First-principles data

monoclinic NaLi<sub>3</sub>Cl<sub>2</sub>I<sub>2</sub> in C2 by r2SCAN => mean distance from Li to its 2 nearest neighbours 2.387 Å, mean distance from Na to its 2 nearest neighbours 2.685 Å